DFT results

compound  symmetry  system  method  remark  K_0 [GPa]
tetragonal Hf₃B₂  P4/mbm, tetragonal  -  DFT-PBEsol  -  172
tetragonal FeIr₂Al₄  I4/mmm, tetragonal  -  MACE-MPA-0 (machine-learned potential)  -  177
tetragonal FeCo₆Sb  P4/mmm, tetragonal  -  PET-OMat-S (machine-learned potential)  -  117
cubic LiNbIrTl  F4̄3m, cubic  -  PET-OMAD-S (machine-learned potential)  -  157
trigonal GaSnO₃  P3̄1m, trigonal  -  SevenNet-0 (machine-learned potential)  -  86
tetragonal CaLiGa₃  I4̄m2, tetragonal  -  DFT-PBEsol  -  51
rhombohedral Mg₃Pt₂Cd₂  R3̄m, rhombohedral  -  PET-OMat-S (machine-learned potential)  -  79
orthorhombic Ba₃SiAlSn₂  Imm2, orthorhombic  -  DFT-r2SCAN  -  35
tetragonal YSc₂GaC  P4/mmm, tetragonal  at the lattice parameters of YSc₂AlC  DFT-PBEsol  -  91
monoclinic Hg₂InBi₅  Cm, monoclinic  -  PET-OMat-S (machine-learned potential)  doubtful: it relaxed to a cell whose proportions differ from the given one's by over 8%  30
monoclinic Cd₄Hg₂SeTe₅  Cm, monoclinic  -  PET-OMat-S (machine-learned potential)  -  35
cubic Rh₇Sn  Fm3̄m, cubic  -  GFN1-xTB (tight binding)  -  212